First-principles data

According to HISS, the (001) surface of FeCo2 (C2/m) (15.8 Å film) (remark: doubtful: it includes the strain energy of another functional's geometry) has a surface energy of 2.56 J/m2.
According to DFT-r2SCAN, V₃CrAl₅ (Imm2, orthorhombic) (remark: doubtful) has a volume of 14.8 Å³/atom.
According to r²SCAN+SOC, the neutral C interstitial (Cᵢ) in Y₂Sc₂Ge₂N (I4/mmm, tetragonal) (supercell size: 35 atoms, reference: pure elements) has a formation energy of 0.90 eV.
According to rev-vdW-DF2, Zr₂TaSe₆ (R3̄, rhombohedral) has a volume of 23.8 Å³/atom.
At the DFT-PBEsol level, the (1 0 0) surface plane of CoPtCu (I4mm, tetragonal) (4.0 Å thick film) shows a mean distance to the nearest neighbour of 2.400 Å, a distance between the film's outermost nuclei of 3.130 Å and a shortest distance between two atoms of 2.080 Å.
According to vdW-DF-cx, TiNb5Al2C4 (P3m1) has a density of states within about 0.4 eV of the Fermi level of 0.322 states/eV per atom.
At the DFT-PBEsol level, the (112̄0) surface plane of Au₂GeSb (R3̄m, rhombohedral) (7.9 Å thick film) shows a surface energy of 0.70 J/m2.
At the HSE03 level, the (1 0 0) surface plane of La₂NiGaSi₂ (Imm2, orthorhombic) (8.3 Å thick film) shows a density of states within about 0.2 eV of the Fermi level of 0.471 states/eV per atom.
At the DFT-HSE06 level, Y₄RuPt₃ (P4/mmm, tetragonal) shows a density of states within about 0.4 eV of the Fermi level of 0.373 states/eV per atom.
At the DFT-PBEsol level, a neutral Mg vacancy in Mg2Pt9Sb (P4/mmm) (24-atom cell) shows a density of states within about 0.4 eV of the Fermi level of 0.685 states/eV per atom.
At the DFT-HSE06 level, a Sn atom occupying an As lattice site (SnAs) (site 2 of 2) in Al₂PAs (C222, orthorhombic) (1 in every 18 substituted) (remark: doubtful) shows a computed widest gap near the Fermi level of 0.881 eV, a net spin moment of the cell of 1 μB and a largest spin moment on one atom of 0.246 μB.
According to DFT-r2SCAN, Ti2In2N (R-3m) has a formation energy of -0.94 eV/atom.
According to SG4, the (0 1 0) surface plane of VW₂GeSi₅ (Fmm2, orthorhombic) (13.6 Å thick film) (remark: doubtful: it includes the strain energy of another functional's geometry) has a surface energy of 2.74 J/m2.
According to DFT-r2SCAN, the (1 0 0) surface plane of CsSnSe₃ (P1̄, triclinic) (5.9 Å thick film) has an electron affinity of 3.14 eV.
According to DFT-r2SCAN, the (1 0 0) surface plane of CoCu₄Al₅ (C2/m, monoclinic) (15.0 Å thick film) has a work function of 4.17 eV.
At the DFT-r2SCAN level, a neutral Gd interstitial in Gd2Cl3 (C2/m) (30-atom cell) shows a net spin moment of the cell of 94 μB and a largest spin moment on one atom of 7.538 μB.
At the DFT-r2SCAN level, La₂Ru₂Zn (Immm, orthorhombic) shows a lattice constant a of 4.248 Å, a lattice constant b of 5.959 Å, a lattice constant c of 8.459 Å, a density of 8.457 g/cm³, a mean distance to the nearest neighbour of 2.743 Å and a mean distance from Zn to its 4 nearest neighbours of 2.624 Å.
According to DFT-HSE06, I substituting for Te (site 1 of 3) in Zn7S4Te3 (R3m) (1 in 9) (remark: doubtful: it includes the strain energy of another functional's geometry) has a substitution energy of 1.55 eV.
At the r²SCAN+D3(BJ) level, Pb substituting for In (site 1 of 2) in In2Ga2SeTe3 (P3m1) (1 in 8) (remark: doubtful: the moment doesn't fit the electron count, so bands are partly filled on this k-mesh) shows a net spin moment of the cell of 0.557 μB and a largest spin moment on one atom of 0.135 μB.
According to DFT-r2SCAN, a neutral Pd-site vacancy (VPd) in a sheet of palladium selenite (40-atom supercell) has an electron affinity of 5.76 eV.
At the PBEsol+DMFT level, LaRhPtAl₂ (P4/nmm, tetragonal) shows a computed band gap of 0.00 eV.
According to DFT-PBEsol, a Pd atom occupying a Ni lattice site (PdNi) in MoNiAl₁₀ (R3̄, rhombohedral) (1 in every 4 substituted) has a substitution energy of -0.69 eV.
At the SG4 level, Cu₈Li₃Zn₃ (C2/m, monoclinic) shows a density of states within about 0.4 eV of the Fermi level of 0.283 states/eV per atom.
According to DFT-PBEsol, Y2TaNbO8 (P2) has a mean electron effective mass of 2.59 m_e.